A bromine-on-selenium substitution (Br_Se) (site 5 of 5) in TeSe5 (P1) (with 20% bromine) was studied in PBE+D4, where its calculated gap between filled and empty levels equals 0.000 eV.
Within RPBE, half-Heusler ScAuSn (F-43m) is found to have a calculated gap between filled and empty levels of 0.156 eV.
A sulfur-on-germanium substitution (S_Ge) in SiGe (Imm2) (on 1 of 16 sublattice sites) was studied in PBEsol, where its calculated gap between filled and empty levels equals 0.114 eV.
Within PBE, a neutral sulfur interstitial (S_i) in WMoS3Te (P3m1) (simulation box of 36 atoms) is found to have a calculated gap between filled and empty levels of 0.000 eV.
Within HSE06, a silicon-on-gallium substitution (Si_Ga) (site 4 of 6) in Ga6PAs5 (P3m1) (on 1 of 18 sublattice sites) is found to have a calculated gap between filled and empty levels of 0.000 eV.
A titanium-on-vanadium substitution (Ti_V) in vanadium monoxide (R-3m) (on 1 of 16 sublattice sites) was studied in PBE, where its calculated gap between filled and empty levels equals 0.000 eV.
Within PBE, a neutral gallium monovacancy (V_Ga) (site 3 of 4) in Ga4AlPAs4 (P1) (simulation box of 30 atoms) is found to have a calculated gap between filled and empty levels of 0.000 eV.
Within LDA, a neutral Sb vacancy in Ga3SbAs2 (P3m1) (24-atom cell) is found to have a calculated gap between filled and empty levels of 0.000 eV.
In2SeS (P-6m2) was studied in LDA, where its calculated gap between filled and empty levels equals 0.187 eV.
Br substituting for S (next to 3 Hf) in HfZrS2Se2 (P3m1) (under +2.4% of biaxial strain in the (0001) plane, 1 in 8) was studied in LDA, where its calculated gap between filled and empty levels equals 0.000 eV.
Within PBEsol, Al2NP (P3m1) (ε_biaxial = -2%, strain plane (0001) in the ordered-cell basis) is found to have a calculated gap between filled and empty levels of 0.000 eV.
Within PBEsol, Tl substituting for Hg in Cd2HgTe3 (P3m1) (1 in 4) (remark: doubtful: the moment doesn't fit the electron count, so bands are partly filled on this k-mesh) is found to have a calculated gap between filled and empty levels of 0.000 eV.
A neutral W vacancy (next to 6 Se) in WMoSe3Te (P3m1) (36-atom cell) was studied in PBE, where its calculated gap between filled and empty levels equals 0.000 eV.
Within PBE+D3, GaAlBAs3 (P3m1) is found to have a calculated gap between filled and empty levels of 0.000 eV.
Within r2SCAN+rVV10, P substituting for Se in Sn4S5Se2Te (Cm) (1 in 4) is found to have a calculated gap between filled and empty levels of 0.000 eV.
Within PBE+D3(BJ), a germanium-on-indium substitution (Ge_In) (site 1 of 2) in γ-indium monoselenide (R3m) (on 1 of 14 sublattice sites) is found to have a calculated gap between filled and empty levels of 0.000 eV.
In substituting for Si (site 2 of 2) in SnSi3Ge4 (Pmm2) (8.33% In) was studied in PBEsol, where its calculated gap between filled and empty levels equals 0.000 eV.
Within optB88-vdW, Ge2SbAsTe5 (P3m1) is found to have a calculated gap between filled and empty levels of 0.173 eV.
Within LDA, Ge3Si5 (P3m1) is found to have a calculated gap between filled and empty levels of 0.195 eV.
A neutral sulfur antisite on the lead site (S_Pb) in galena (lead sulfide) (simulation box of 32 atoms) was studied in HSEsol, where its calculated gap between filled and empty levels equals 0.353 eV, its net spin moment of the cell equals 1.997 μB and its largest spin moment on one atom equals 0.622 μB.
Within HSE06, a nitrogen-on-oxygen substitution (N_O) (4-fold site) in KNaTa2O6 (P4/mmm) (on 1 of 24 sublattice sites) is found to have a calculated gap between filled and empty levels of 1.995 eV, a net spin moment of the cell of 1 μB and a largest spin moment on one atom of 0.610 μB.
A neutral Sn vacancy in zinc-blende SnC (F-43m) (32-atom cell) was studied in PBE0, where its calculated gap between filled and empty levels equals 0.000 eV, its net spin moment of the cell equals 2 μB and its largest spin moment on one atom equals 0.280 μB.
InAlPSb (P1) was studied in PBE, where its calculated gap between filled and empty levels equals 0.078 eV.
Within r2SCAN, an oxygen-on-fluorine substitution (O_F) in α-potassium bifluoride (I4/mcm) (on 1 of 16 sublattice sites) (remark: doubtful) is found to have a calculated gap between filled and empty levels of 2.066 eV.